First-principles data

At the rev-vdW-DF2 level, NH3(ads) on Ir(111) precovered with cyclopentadienyl (Cp) groups at 1.2 per nm² (lateral cell area: 1.61 nm²) shows a net adsorbate charge (Bader partitioning of the electron density) of 0.19 e, a change in work function due to adsorption of -0.46 eV and a maximum harmonic vibrational wavenumber of the adsorbate of 3425 cm-1. At the r2SCAN+rVV10 level, a C atom (bonded to H, N and C; one of 2 alike) of intact adsorbed pyridine on hydroxylated α-Al2O3(1-102), with 4.1 terminal OH and 4.1 bridging OH per nm² (coverage 0.82 per nm²) shows a bond length d(C-H) of 1.08 Å, a bond length d(C-N) of 1.34 Å, a bonded C–C distance of 1.39 Å and a height above the topmost non-hydrogen atom of the adsorbate-free surface of 1.0 Å. At the HSE06 on r2SCAN geometries level, an O atom (bonded to 1 In and 3 Zn; 3.98 Å from the defect) at interstitial H (charge +1; as a hydroxyl; nearest metals Zn at 2.5 Å, Zn at 2.5 Å, In at 2.7 Å, In at 3.0 Å and In at 3.0 Å) in amorphous In-Zn oxide (In:Zn = 1:1) (remark: such values missed their lab check; a learned potential made the glass) shows a C_Q(¹⁷O) of -2.63 MHz. At the optB88-vdW//rev-vdW-DF2 level, SiBr2Cl on the Si-terminated (110) surface of Mo3Si precovered with 11.8 O/nm² (lateral cell area: 1.35 nm²) (remark: the same calculation in rev-vdW-DF2 missed its lab check on clean surfaces; the surface itself rearranges; the layer rearranges into a higher form than its reference, and a lower one may exist; the layer has a lower arrangement that the search missed) shows an E_form using HCl, SiH4, HBr and H2 gases as references of -3.45 eV and a change in E_ads with respect to the pristine surface (positive = less strongly bound) of 0.60 eV. According to ωB97M-V//PBE0-D3(BJ), the gas-phase reaction cyclo[CH2CH2CHCHCHCHCHCH] → cyclo[CH2CHCHCHCHCHCHCH] + H has an enthalpy of reaction at 298 K of 241.5 kJ mol⁻¹. According to r²SCAN, a regular Si-Si bond with added H near the interface of SiO2 on Si0.75Ge0.25(001) strained to Si (1.5 Å into the Si0.75Ge0.25 from interface 1) (remark: one site in one model; shallow levels aren't counted; the passivant doesn't stay bonded at the defect; the defect moves or rebonds away from this site) has a most stable defect charge state with the Fermi energy at the valence-band maximum of Si0.75Ge0.25 of 0.00 e and an equilibrium charge state with E_F at the conduction band edge of Si0.75Ge0.25 of -1 e. According to r2SCAN+rVV10 with HSE06 band edges, niobium on the bismuth site in tellurobismuthite (bismuth telluride) (atoms exchanged with reservoirs of the pure elements) (remark: not checked against measurements) has a formation energy for E_F in the middle of the band gap of 0.26 eV and a ground-state defect charge for E_F − E_V = E_g/2 of 1 e. According to r2SCAN+rVV10, the reaction Sb(CH3)3(g) → Sb(CH3)2* + CH3* (dissociative adsorption) at neighbouring atoms of two dimers in one row (bare Si and bare Si) on otherwise hydrogen-terminated Si(001) 2x1 surface (lateral cell area of 2.36 nm²) (remark: not checked against measurements) has a binding energy before reaction (negative if bound) of -1.42 eV and a reaction energy relative to the separated reactants of -3.02 eV. At the PBEsol on HSE06 geometries level, a complex of boron on the silicon site and an interstitial potassium atom in α-quartz silica [No. 154] (charge +1, spin 1/2, about C1 symmetry, nucleus: O with 2 Si at 1.59 to 1.62 Å, 2.6 Å from the atom with the most spin) shows a ¹⁷O isotropic hyperfine coupling constant of -1.43 MHz, a ¹⁷O dipolar hyperfine coupling T (A∥ = a_iso + 2T) of -7.89 MHz, a ¹⁷O C_Q of -4.35 MHz and a Voronoi atomic spin population ρ of 0.045 electrons. According to one-shot HSE06 on r2SCAN+rVV10 orbitals and geometries, free-standing SnO2(001) (α-PbO2-type parent phase, Pbcn, No. 60, thickness of 3 cation layers) (clean slab, indexed to a 4.7 × 5.7 × 5.2 Å bulk cell) (remark: this method missed its lab check; the k-mesh can miss a band edge) has an ionisation energy I from bulk E_v (mean of top and bottom faces) of 9.27 eV. At the LC-ωPBE-D3(BJ)/SMD//B3LYP-D4 level, the breaking of the Ta-O bond in a cluster model of Ta2O5, TaO(OH)2-OTaO(OH)2, on reaction with H3PO4 in the aqueous phase (6 additional explicit water molecules, 1 M etchant, pathway in which the metal first binds the incoming group) (remark: this method missed its lab check; the metal has fewer neighbors than in many solids, so may react far more easily than its film; the metal may hold too few waters; ωB97M-V's barriers on metals are below measured ones; forms with a further bridge, which can be much lower, were left out) shows a ΔG‡(25 °C, largest rise from reactants or any earlier minimum) of 72.0 kJ mol⁻¹ and a log10 k (Eyring, per bond, k in s⁻¹, 25 °C, 1 M etchant) of 0.2. According to r2SCAN+rVV10, one Kr atom in amorphous phase of MgSiO3 (at one cell's bottleneck, in a ring of 3 Mg, 3 Si and 6 O atoms, centred 1.19 Å from the nearest atom of the undisturbed glass, closest contact Kr to Mg 2.59 Å, at the transition state) (remark: a learned potential made the glass; bonds of the glass change; a lower path may be missing) has a q_Bader(Kr) of -0.02 e, a greatest distance moved by any atom of the glass of 1.50 Å and a distortion energy of the glass matrix of 2.71 eV. According to PBEsol on HSE06 geometries, ruthenium on the aluminum site in wurtzite aluminum nitride [No. 186] (q = 0, S = 1/2, approximately C1 symmetry) has a net unpaired spin on all aluminum atoms combined of 0.10 electrons, a net unpaired spin on all nitrogen atoms combined of 0.29 electrons and a net unpaired spin on all ruthenium atoms combined of 0.62 electrons. At the r²SCAN level, a Ga atom (bonded to 5 O; to 4 O without the defect; 3.17 Å from the defect) at an O vacancy (charge +2; the missing O was bonded to 1 Ga and 2 Zn; nearest metals Zn at 2.1 Å, Ga at 2.1 Å, Zn at 2.9 Å, In at 2.9 Å and Ga at 3.1 Å) in non-crystalline InGaZnO4 formed by cooling at 3 kelvin per picosecond (remark: not checked against measurements; a learned potential made the glass; includes a lasting rearrangement of the glass; without the cell's charged background, about 0.2 eV higher per unit of positive charge; with the core hole its sign may differ) shows an initial-state gallium 1s core-electron binding energy minus its mean value in the film without defects of -0.30 eV and an initial-state gallium 1s core-electron binding energy minus that of the same atom without the defect of -0.35 eV. According to HSE06//r2SCAN+rVV10, initially bare 4H-SiC(11-20), after adsorbing 29.8 F per nm² (1.07 nm² cell) (remark: a rebuilt layer, which a real surface needn't reach; r2SCAN+rVV10 missed its lab check on level shifts) has an energy of the highest occupied electronic state in the slab's upper half, with the vacuum level at zero of -6.82 eV and a conduction band edge of the slab's upper half on the absolute (vacuum) scale of -4.91 eV. According to LAK on r2SCAN geometries, a Zn atom (bonded to 3 O; to 4 O without the defect; 2.12 Å from the defect) at an O vacancy (charge +2; the missing O was bonded to 1 Ga and 2 Zn; nearest metals Zn at 2.1 Å, Zn at 2.1 Å, Ga at 2.5 Å, Zn at 2.9 Å and Zn at 3.3 Å) in a-Ga-Zn-O (cation ratio Ga:Zn = 1:2) (remark: such values missed their lab check; a learned potential made the glass; includes a lasting rearrangement of the glass) has a ⁶⁷Zn NMR quadrupolar coupling parameter C_Q of 45.2 MHz. According to HSE, a complex of lutetium on the hafnium site and sulfur on the oxygen site in monoclinic hafnia [No. 14] (charge 0, spin 1/2, on the O site with 3 Hf at a mean 2.08 Å, about C1 symmetry, nucleus: O with 2 Hf at 2.02 to 2.08 Å and 1 Lu at 2.17 Å, 3.06 Å from the atom with the most spin) (remark: this charge is never the stable one) has a ¹⁷O isotropic hyperfine coupling constant of -6.06 MHz, a ¹⁷O dipolar hyperfine coupling T (A∥ = a_iso + 2T) of -3.11 MHz, a ¹⁷O C_Q of -1.25 MHz, a quadrupolar asymmetry parameter η_Q of 0.52, a Voronoi atomic spin population ρ of 0.021 electrons and a net s-electron spin within the atom's projector augmented-wave sphere of 0.001 electrons. At the r2SCAN+rVV10 level, the band of the symmetric Mo-O stretch of O bonded to three Mo (one mode per cell) at the reacting site after the step OMe* → O* + CH3* (earlier: OMe is adsorbed alone) on clean Mo(110) surface (A_cell = 1.1 nm²) (remark: such values missed their lab check in r2SCAN+rVV10; the product may have lower forms) shows a ν̃_harm of 547 cm-1 and a ν̃_harm with H replaced by ²H of 545 cm-1. At the DD-r2SCAN level, a complex of carbon on the arsenic site and a vacant gallium site in zinc-blende gallium arsenide [No. 216] (total magnetic moment 0 μB for q = 0 and 1 μB for q = -1, metastable configuration at q = -1) (remark: the same atoms are lower as another defect; the pair isn't bound at some charges) shows a mass-weighted atomic displacement between the relaxed 0 and -1 charge states of 5.41 amu^½ Å and a maximum atomic displacement between charge states 0 and -1 of 0.59 Å. At the rev-vdW-DF2 level, the reaction SiH2SiH2* → 2 SiH2* on Si-terminated ZrSi2(021) (axes c < a < b) (remark: this method missed its lab check; a much lower path may exist) shows a forward activation barrier from the adsorbed reactant of 1.56 eV. According to r2SCAN-D4/SMD//B3LYP-D4, the aqueous cleavage of the Ge-Si bond of Ge(SiH3)2(OH)-SiH3 (a cluster model of SiGe) by HF2⁻ with NH4⁺ (3 further explicit waters, etchant at 1 mol/L, its parts already together, direct path with no adduct) (remark: this method missed its lab check; in ωB97M-V/SMD it lies below a neighboring minimum, so is no barrier from that side) has a G(TS2, 2 H transfers) − G(separated reactants) at 25 °C of 141.8 kJ mol⁻¹. At the r2SCAN on r2SCAN+rVV10 geometries level, intact adsorbed BF3 on bare (-111) surface of monoclinic ZrO2 (at a coverage of 0.75/nm²) shows an adsorption-induced vacuum level shift ΔE_vac (relative to the surface without adsorbate) of 0.61 eV. According to harmonic transition-state theory on RPBE//rev-vdW-DF2, the reaction HCOOH* → HCO* + OH* on Ru(10-15) precovered with 1.8 (EtCp) per nm² (1.69 nm² cell) (remark: an adsorbed state may be short-lived) has a log10 k_f(200 °C) in s⁻¹ of 7.4, a log10 k_f(300 °C) in s⁻¹ of 8.4 and a log10 k_f(400 °C) in s⁻¹ of 9.1. According to HSE06-D3(BJ) on r2SCAN+rVV10 geometries, ZrSSe (Se/Zr/S, bottom to top) atop monolayer HfSe2, AbC AcB stacking (stacking listed bottom to top, anions in uppercase, layers strained to a common in-plane lattice constant) (remark: not checked against measurements) has a ΔV (top vacuum − bottom vacuum) of 100.8 mV.